Simulation summary

Crystal	Space group	Case	Theory	Result	observed
BeGa₂O₄	P2₁/m	-	r²SCAN	theoretical density 4.49 g/cm³; energy above the convex hull of competing phases 55 meV atom⁻¹; crystal binding energy relative to isolated atoms 5.26 eV atom⁻¹	-
KAsSe₂	Cc	-	r²SCAN	theoretical density 3.53 g/cm³; energy above the convex hull of competing phases -20 meV atom⁻¹; crystal binding energy relative to isolated atoms 2.92 eV atom⁻¹	-
cubic antiperovskite Sr₃AsN	-	-	r²SCAN	theoretical density 4.44 g/cm³; energy above the convex hull of competing phases 28 meV atom⁻¹; crystal binding energy relative to isolated atoms 3.68 eV atom⁻¹	-
La₂Cu₇Ga₃	P2/m	-	r²SCAN	theoretical density 7.89 g/cm³; energy above the convex hull of competing phases 15 meV atom⁻¹; crystal binding energy relative to isolated atoms 3.97 eV atom⁻¹; density of states at the Fermi energy 0.43 per eV per atom	-
CaGeI₄	C2/m	-	r2SCAN+rVV10	theoretical density 4.53 g/cm³; energy above the convex hull of competing phases 7 meV atom⁻¹; crystal binding energy relative to isolated atoms 3.09 eV atom⁻¹	-
Sc₂Te₃	R3̄m	-	r2SCAN+rVV10	theoretical density 5.24 g/cm³; crystal binding energy relative to isolated atoms 4.57 eV atom⁻¹	Sc2Te3 (phase not stated): density 5.29 g/cm³, cohesive energy 4.38 eV per atom (heats of formation)
TaW4	R-3m	-	r²SCAN	theoretical density 18.75 g/cm³; energy above the convex hull of competing phases 2 meV atom⁻¹; crystal binding energy relative to isolated atoms 8.05 eV atom⁻¹; density of states at the Fermi energy 0.35 per eV per atom	-
AuBe₈Ge₇As₁₆	I4̄	-	r²SCAN	theoretical density 5.17 g/cm³; energy above the convex hull of competing phases 45 meV atom⁻¹; crystal binding energy relative to isolated atoms 3.52 eV atom⁻¹; density of states at the Fermi energy 0.18 per eV per atom	-
AgSc₆S₄	Cmcm	-	r²SCAN	theoretical density 4.01 g/cm³; energy above the convex hull of competing phases -11 meV atom⁻¹; crystal binding energy relative to isolated atoms 5.14 eV atom⁻¹; density of states at the Fermi energy 0.54 per eV per atom	-
SrGa4O7	C2/c	-	r²SCAN	theoretical density 4.64 g/cm³; energy above the convex hull of competing phases 6 meV atom⁻¹; crystal binding energy relative to isolated atoms 5.02 eV atom⁻¹	-
Ca₃PtZn₂	Pnma	-	r²SCAN	theoretical density 4.77 g/cm³; energy above the convex hull of competing phases 30 meV atom⁻¹; crystal binding energy relative to isolated atoms 3.02 eV atom⁻¹; density of states at the Fermi energy 0.63 per eV per atom	-
ThP₂N₄	C2	-	r²SCAN	theoretical density 6.80 g/cm³; energy above the convex hull of competing phases 232 meV atom⁻¹; crystal binding energy relative to isolated atoms 5.50 eV atom⁻¹	-
Cd₈Zn₃PtTe₁₂	P1	spin-restricted	r2SCAN+rVV10	theoretical density 6.12 g/cm³; crystal binding energy relative to isolated atoms 2.59 eV atom⁻¹	-
Zn₂AuAlS₄	I4̄2m	-	r²SCAN	theoretical density 4.97 g/cm³; energy above the convex hull of competing phases 73 meV atom⁻¹; crystal binding energy relative to isolated atoms 3.55 eV atom⁻¹	-
Hf2TaC3	P-3m1	-	r²SCAN	theoretical density 13.27 g/cm³; energy above the convex hull of competing phases 3 meV atom⁻¹; crystal binding energy relative to isolated atoms 8.24 eV atom⁻¹; density of states at the Fermi energy 0.21 per eV per atom	-
NdPt₃Cu₂	P6/mmm	-	r²SCAN	theoretical density 13.89 g/cm³; energy above the convex hull of competing phases -18 meV atom⁻¹; density of states at the Fermi energy 0.46 per eV per atom	-
Cs₂Sr₂(CO₃)₃	I2₁3	-	r2SCAN+rVV10	theoretical density 4.15 g/cm³; energy above the convex hull of competing phases 2 meV atom⁻¹; crystal binding energy relative to isolated atoms 5.68 eV atom⁻¹	-
Na₂CdGe₂Se₆	Cc	-	r2SCAN+rVV10	theoretical density 4.32 g/cm³; energy above the convex hull of competing phases 5 meV atom⁻¹; crystal binding energy relative to isolated atoms 3.24 eV atom⁻¹	-
LiScGeO4	Pnma	-	r2SCAN+rVV10	theoretical density 4.00 g/cm³; energy above the convex hull of competing phases 17 meV atom⁻¹; crystal binding energy relative to isolated atoms 5.78 eV atom⁻¹	-
Hf₃CdC₂	P6₃/mmc	-	r²SCAN	theoretical density 11.70 g/cm³; energy above the convex hull of competing phases -8 meV atom⁻¹; crystal binding energy relative to isolated atoms 6.71 eV atom⁻¹; density of states at the Fermi energy 0.27 per eV per atom	-
Ba₂In	Pnma	-	r²SCAN	theoretical density 4.83 g/cm³; energy above the convex hull of competing phases 10 meV atom⁻¹; crystal binding energy relative to isolated atoms 2.59 eV atom⁻¹; density of states at the Fermi energy 1.27 per eV per atom	-
ZB GaAs	-	-	r2SCAN+rVV10	theoretical density 5.33 g/cm³; energy above the convex hull of competing phases -437 meV atom⁻¹; crystal binding energy relative to isolated atoms 3.48 eV atom⁻¹	density 5.32 g/cm³ (zincblende, 300 K), cohesive energy 3.25 eV per atom (zincblende)
Y₃CoAl₃	Imm2	-	r²SCAN	theoretical density 4.30 g/cm³; energy above the convex hull of competing phases 62 meV atom⁻¹; crystal binding energy relative to isolated atoms 4.36 eV atom⁻¹; density of states at the Fermi energy 0.62 per eV per atom	-
Bi₂CoTcO₆	C2/c	-	r2SCAN+U	theoretical density 8.72 g/cm³; energy above the convex hull of competing phases 19 meV atom⁻¹	-
Zr15SiO32	P1	-	r²SCAN	theoretical density 5.65 g/cm³; energy above the convex hull of competing phases 51 meV atom⁻¹; crystal binding energy relative to isolated atoms 7.42 eV atom⁻¹	-
Mg₂CdZnS₄	Pmn2₁	-	r2SCAN+rVV10	theoretical density 3.31 g/cm³; energy above the convex hull of competing phases 32 meV atom⁻¹; crystal binding energy relative to isolated atoms 3.63 eV atom⁻¹	-
Ti₃Pd₄	I4/mmm	-	r²SCAN	theoretical density 8.70 g/cm³; energy above the convex hull of competing phases 22 meV atom⁻¹; crystal binding energy relative to isolated atoms 4.93 eV atom⁻¹; density of states at the Fermi energy 0.86 per eV per atom	-
Nb2NiTe4	P-3m1	-	r2SCAN+rVV10	theoretical density 7.71 g/cm³; energy above the convex hull of competing phases 113 meV atom⁻¹; crystal binding energy relative to isolated atoms 4.47 eV atom⁻¹; density of states at the Fermi energy 0.52 per eV per atom	-
GdNi₂Al	Pmma	-	r²SCAN	theoretical density 7.60 g/cm³; energy above the convex hull of competing phases 34 meV atom⁻¹; crystal binding energy relative to isolated atoms 4.72 eV atom⁻¹; density of states at the Fermi energy 0.44 per eV per atom	-
Fe3Rh4Si	R-3m	-	r²SCAN	theoretical density 9.60 g/cm³; energy above the convex hull of competing phases 19 meV atom⁻¹; crystal binding energy relative to isolated atoms 5.46 eV atom⁻¹; density of states at the Fermi energy 0.51 per eV per atom	-
Ho₂CoAl₈	P4/mmm	-	r²SCAN	theoretical density 5.21 g/cm³; energy above the convex hull of competing phases 5 meV atom⁻¹; density of states at the Fermi energy 0.28 per eV per atom	-
TlHP₂O₇	P2₁/c	-	r2SCAN+rVV10	theoretical density 4.53 g/cm³; energy above the convex hull of competing phases -3 meV atom⁻¹; crystal binding energy relative to isolated atoms 4.75 eV atom⁻¹	-